Computed values

Q: What does HISS give for the (110) facet of ZnInScSe3 in Cmcm (t_film = 3.7 Å)?
A: The calculated energy gap is 2.4 eV.

Q: What does HISS+SOC give for the (100) facet of BiSr2RbO5 in Immm (t_film = 4.2 Å)?
A: The calculated energy gap is 3.7 eV.

Q: What does M06 give for Al4GaInSb4As2 in Cm?
A: The calculated energy gap is 1.4 eV.

Q: What does PBEsol+DMFT give for the (110) facet of Co5Rh4 in I4/mmm (t_film = 10.8 Å)?
A: The calculated energy gap is 0.0 eV.

Task: estimate the HSE12s result for a sheet of MnPSe4 in C2/m (2 layers).
Answer: calculated energy gap 0.0 eV

Task: estimate the PBEsol+D3(BJ) result for CrB-type YGe in Cmcm.
Answer: calculated energy gap 0.0 eV
Measurements on YGe (Cmcm) find a band gap of 0 eV (metallic, no gap).

Task: estimate the HSEsol result for RhIrTi in P2/c.
Answer: calculated energy gap 0.0 eV

Task: estimate the HSE result for RhKSe2 in C2/m.
Answer: calculated energy gap 1.8 eV